monoclinic Mg2HgSe3 [No. 9]
functional: MPB, on r2SCAN+rVV10 with the gap of HSE06
smallest distance between the centers of two waveguides for 1550 nm light: 1754 nm

monoclinic Zn6GaAlSb4Te5 [No. 4], gap: HSE06, wavelength: 1550, height: 310
functional: MPB, on r2SCAN+rVV10 with the gap of HSE06
smallest distance between the centers of two waveguides for 1550 nm light: 1150 nm

Li2AsP [P21/c], gap: HSE06, wavelength: 1550, height: 310
functional: MPB, on r2SCAN with the gap of HSE06
smallest distance between the centers of two waveguides for 1550 nm light: 1090 nm

trigonal Hg3Mo8Se16 [No. 164]
functional: MPB, on r2SCAN+rVV10 with the gap of HSE06
smallest distance between the centers of two waveguides for 1550 nm light: 835 nm

AgZnScTe3 [R3m]
functional: MPB, on r2SCAN with the gap of HSE06
smallest distance between the centers of two waveguides for 1550 nm light: 1212 nm

tetragonal AgGa2P5 [No. 121]
functional: MPB, on r2SCAN with the gap of HSE06
smallest distance between the centers of two waveguides for 1550 nm light: 995 nm

tetragonal Ta2Ir2GaAs [No. 122]
functional: MPB, on r2SCAN with the gap of HSE06
smallest distance between the centers of two waveguides for 1550 nm light: 803 nm

cubic BeB2 [No. 216]
functional: MPB, on r2SCAN with the gap of HSE06
smallest distance between the centers of two waveguides for 1550 nm light: 949 nm

tetragonal AgCuCdSiSe4 [No. 82]
functional: MPB, on r2SCAN with the gap of HSE06
smallest distance between the centers of two waveguides for 1550 nm light: 1431 nm

W3MoB4Se11S [P-3m1]
functional: MPB, on r2SCAN+rVV10 with the gap of HSE06
smallest distance between the centers of two waveguides for 1550 nm light: 1017 nm

monoclinic YAsO3 [No. 14], gap: HSE06, wavelength: 1550, height: 310
functional: MPB, on r2SCAN+rVV10 with the gap of HSE06
smallest distance between the centers of two waveguides for 1550 nm light: 2370 nm